First-principles data

## monoclinic ZrO2 (P21/c), Ga on Zr's site next to Sc on Zr's site, charge -1, spin 1/2, about C1 symmetry, nucleus: Zr with 7 O at 2.05 to 2.27 Å, 3.68 Å from the atom with the most spin
r2SCAN on HSE06 geometries results
remark: this charge is never the stable one; the isotropic part is numerically unsure by about 3 MHz; the isotropic part lacks core polarization; in a test radical the isotropic part was over 25% off the all-electron value
isotropic ⁹¹Zr hyperfine coupling a: 0.71 MHz